{"compound": "4H-SiC", "space_group": "P63mc, No. 186", "system": "pair made of Mg substituting for Si and vanadium substituting for Si, most stable geometry for each charge state", "method": "r2SCAN", "remark": "its two charges lie on unlike sites or axes; not checked against measurements", "acceptor ionization energy (-/0) [eV]": 0.54, "∂(ε(0/-1) − E_VBM)/∂P [meV/GPa]": 1, "∂(E_CBM − ε(0/-1))/∂P [meV/GPa]": 1}
{"compound": "reactant complex of the gas-phase protolysis MoH(CH3O)Cp2 + CH3OH → Mo(CH3O)2Cp2 + H2", "system": "2S+1 = 1", "method": "ωB97X-D3(BJ)", "internuclear distance R(H–H) of the bond created by the reaction [angstrom]": 2.55, "H–H Mayer bond order (bond formed in the reaction)": 0.00}
{"compound": "bare Ir(111)", "system": "ordered monolayer of the carboxylic acid C9H18O2 (R-COOH → RCOO* + ½ H2, R = octyl), 4.49 molecules per nm², 2 per cell", "method": "BEEF-vdW on rev-vdW-DF2 geometries", "remark": "not checked against measurements", "bare-substrate work function [eV]": 5.72}
{"compound": "GaN(0001) with 0.75 ML Cl (relative to top-layer Ga)", "system": "reaction Ga(Me2amd)* + Cl* + H(Me2amd)(g) → Ga(Me2amd)2* + HCl(g) (Me2amd = N,N'-dimethylacetamidinate) at a top Ga atom (originally bonded to 3 N and 2 Cl), A = 1.05 nm² per surface cell", "method": "rev-vdW-DF2//r²SCAN+rVV10", "remark": "not checked against measurements; a state may be metastable; the polar slab has an unscreened field", "ΔE of ligand uptake [eV]": 2.72}
{"compound": "reaction Al(C2H5)2(Cp)* → Al(C2H5)2* + (Cp)* on Al/Rh-terminated RhAl(110)", "method": "r²SCAN+rVV10//rev-vdW-DF2", "remark": "the same calculation in rev-vdW-DF2 missed its lab check; an adsorbate's ring lies on the surface, and has nearly left its metal", "activation energy from the adsorbed reactant [eV]": 0.74}
{"compound": "In-Zn-O in the amorphous phase (In:Zn at. ratio 5:1)", "system": "O atom (neighbours In at 2.09 Å (which has 5 O), In at 2.10 Å (5 O), In at 2.27 Å (6 O), In at 2.34 Å (5 O); 2.43 Å from the defect) at an O vacancy holding one H (charge -1; as H on metal; the missing O was bonded to 4 In; nearest metals In at 2.0 Å, In at 2.2 Å, In at 2.3 Å, In at 2.4 Å and Zn at 3.3 Å)", "method": "LAK on r²SCAN geometries", "remark": "such values missed their lab check; a learned potential made the glass; it may ionize in a larger cell; metals trap two of the electrons, and in HSE06 such forms are almost never as stable as charge +1", "¹⁷O NMR quadrupolar coupling parameter C_Q [MHz]": 1.94, "η_Q": 0.05}
{"compound": "wurtzite AlN", "space_group": "P63mc", "system": "C on N's site next to C on N's site, charge -1, spin 1/2, about Cs symmetry, nucleus: Al with 3 N at 1.90 to 1.91 Å and 1 C at 1.91 Å, 3.63 Å from the atom with the most spin, mean of 2 alike", "method": "PBEsol on HSE06 geometries", "²⁷Al quadrupolar coupling constant [MHz]": -7.77, "spin density integrated over the atom's Voronoi cell [electrons]": 0.004}
{"compound": "amorphous HfOF2", "system": "reaction Hf* + 4 F* + 4 H2(g) → Hf vacancy + HfH4(g) + 4 HF(g) at a top Hf atom (originally bonded to 6 F), A = 1.39 nm² per surface cell", "method": "ωB97M-V//r²SCAN+rVV10", "remark": "r2SCAN+rVV10 missed its lab check on which materials etch; one site of one small amorphous model", "ΔE_overall per atom removed [eV]": 12.07}
{"compound": "bare Si0.5Ge0.5(100), with buckled dimers (p(2×2))", "system": "Cl atom (in Cl3Ti; bonded to Ti) of reacted TiCl4 (split into Cl3Ti (on Ge and Si) and Cl (on Si)), coverage 0.82 per nm²", "method": "r²SCAN ΔSCF on r²SCAN+rVV10 geometries", "remark": "its lab check passed, but had no case like this; one random arrangement of the alloy; other products may be lower; less sure, as electrons probably drifted into a level that the hole pulls down", "BE(Cl 2p3/2) relative to E_vac of the surface prior to adsorption (single-line experimental calibration) [eV]": 203.52}
{"compound": "α-quartz GeO2", "space_group": "P3121", "system": "interstitial Pt", "method": "HSE06", "remark": "a lower state may be missing; this method missed its lab check on levels", "spectral width of the emission at T = 300 K (h⁺ capture, initial q = +1) [eV]": 0.77}
{"compound": "ZrO2", "space_group": "Pca21", "system": "Gd on Zr's site", "method": "DD-RSH-CAM", "remark": "set by a bond between the host's own atoms, which hardly bind the guest; this method missed its lab check; 4f levels left out", "ε(-/+) − E_v [eV]": 1.46, "E_c − ε(-/+) [eV]": 5.01}
{"compound": "bare Ni(100) surface", "system": "etch step CH3F(g) → CH3 (on 2 Ni) + F (on 2 Ni) (CH3F breaking its C-F bond), A = 0.96 nm² per surface cell", "method": "r²SCAN+rVV10", "zero-point energy contribution to the activation energy from the adsorbed state [eV]": -0.13, "ZPE correction to E_TS (referenced to separated reactants) [eV]": -0.10, "zero-point vibrational energy correction to the adsorption energy before reaction [eV]": 0.03, "ZPVE correction to ΔE_rxn (product relative to separated reactants) [eV]": -0.09}
{"compound": "gas-phase reaction CoCp(CO)2 + Si(OH)(OSiH3)3 → Co(OH)(CO)2 + Si(OSiH3)3(cyclo[CHCHCHCHCH])", "system": "second reactant: a molecular model of a lone silanol; surface modeled: silica", "method": "ωB97X-D3(BJ)", "remark": "another of the model's groups binds in the highest saddle, which may lie too low", "singlet TS entropy relative to isolated reactants (T = 298 K, p = 1 bar) [J/(mol K)]": -254.9, "change in zero-point energy on going from the free reactants to the singlet transition state [kJ mol⁻¹]": 4.1}
{"compound": "amorphous Al2O3 on amorphous InGaZnO4", "system": "O atom (bonded to 1 H at 0.96 Å, 1 Ga at 2.17 Å, 1 Zn at 2.19 Å and 1 In at 2.28 Å; bonded to the added H; 1.0 Å into the amorphous InGaZnO4 from the interface) at an O vacancy with added H and F (charge +2; 0.1 Å into the amorphous Al2O3 from the interface) in a stack", "method": "r²SCAN ΔSCF on HSE06 geometries", "remark": "atoms' shifts narrowly missed their lab check; one small model of the interface; includes a wider rearrangement of the stack", "O 1s binding energy shift relative to the average inside the defect-free amorphous InGaZnO4 [eV]": 2.04}
{"compound": "As2Se3", "space_group": "C2/m", "system": "interstitial Pt", "method": "r²SCAN+rVV10", "nearest-neighbor Pt-Se distance (charge state +4) [angstrom]": 2.52, "nearest-neighbor Pt-As distance (charge state +2) [angstrom]": 2.32, "nearest-neighbor Pt-As distance (charge state 0) [angstrom]": 2.37, "nearest-neighbor Pt-Se distance (charge state -2) [angstrom]": 2.42}
{"compound": "monoclinic Ga2O3", "system": "Fe_Ga-Mg_Ga associate, charge +1, spin 3/2, on the Ga site with 6 O at a mean 2.00 Å and the Ga site with 6 O at a mean 2.00 Å, about C1 symmetry, nucleus: Fe with 6 O at 1.75 to 1.98 Å, part of the defect and with the most spin", "method": "HSE06", "remark": "transition-metal guests' couplings missed their lab check; the ground state is unsure; the orbital term is left out, and may be large", "isotropic ⁵⁷Fe hyperfine coupling constant A_iso [MHz]": -14.5, "⁵⁷Fe dipolar hyperfine parameter A_dip (A∥ = A_iso + 2A_dip) [MHz]": 0.45}